Calculated properties

- InCuPd2 [P4/mmm]: r2SCAN (remark: doubtful) mean Fermi velocity 6.227 10⁵ m/s
- PdZrSc2 [P4/mmm], -1% equibiaxial strain in (001): LAK mean Fermi velocity 3.033 10⁵ m/s
- CsCl-type scandium antimonide: AM05+SOC (remark: doubtful) mean Fermi velocity 2.775 10⁵ m/s
- Ag3Cd [Pm-3m], on the lattice of Ag3In: MS2 (remark: doubtful) mean Fermi velocity 12.66 10⁵ m/s
- HgSbAs [P3m1]: LDA (remark: doubtful) mean Fermi velocity 8.376 10⁵ m/s
- BiInAu2 [P4/mmm], [100] axis strained uniaxially by -2.25%: PBEsol (remark: doubtful) mean Fermi velocity 9.950 10⁵ m/s
- AuCu3-type Pt3Y: PBEsol (remark: doubtful) mean Fermi velocity 4.031 10⁵ m/s
- ZrBaN2 [R-3m], -1.6% equibiaxial strain in (10-10): PBEsol mean Fermi velocity 3.003 10⁵ m/s, energy relative to the unstrained cell 9.355 meV/atom, mean in-plane stress, positive in tension -5.806 GPa
- platinum monobismuthide (PtBi) [P6_3/mmc], at the lattice parameters of PtSb: PBEsol (remark: doubtful) mean Fermi velocity 8.827 10⁵ m/s
- 3R-NbS2 [R3m], +1% uniaxial strain along [11-20]: TASK mean Fermi velocity 2.220 10⁵ m/s
- AgTl2Sb [Amm2]: r2SCAN (remark: doubtful) mean Fermi velocity 7.733 10⁵ m/s
- indium bismuthide (InBi) [P4/mmm], 1 GPa: BLYP (remark: doubtful) mean Fermi velocity 8.324 10⁵ m/s